Calculated properties

r²SCAN gives TiCr5 in C2/m a lowest optical-branch frequency at the BZ center (negative for an imaginary mode) of 211.4 1/cm.

optPBE-vdW gives Ti2Zn in P-62m a lowest optical-branch frequency at the BZ center (negative for an imaginary mode) of 113.1 1/cm.

r²SCAN gives Al3InN3As in Pm (P = 8 GPa) a lowest optical-branch frequency at the BZ center (negative for an imaginary mode) of 80.61 1/cm.

Stillinger-Weber (force field) gives Zn8SeTe7 in P3m1 (-2% biaxial strain in the (10-10) plane) a lowest optical-branch frequency at the BZ center (negative for an imaginary mode) of 22.08 1/cm.